cubic AlNTi3 (Pm-3m, cubic), biaxial ε∥ = +0.75%, (001) plane by PBEsol => density 4.452 g/cc, mean nearest-neighbour (NN) spacing 2.213 Å, shortest N–neighbor distance in the first coordination shell 2.026 Å, distance from N to its farthest first-shell neighbor 2.061 Å, strain along the (001) plane normal -0.976 %
rhombohedral NbTi (R-3m, rhombohedral) by r2SCAN (remark: doubtful: it includes the strain energy of another functional's geometry) => formation energy per atom 0.17 eV/atom
CsScCl4 (P42/nmc), -1% biaxial strain in the (001) plane by rev-vdW-DF2 => direction-averaged hole mass mh (harmonic mean) 1.959 m₀
trigonal ordered Cd0.5Zn0.5S0.5Se0.5 (P3m1, trigonal) by PET-OMAD-S (machine-learned potential) => formation energy per atom -0.64 eV/atom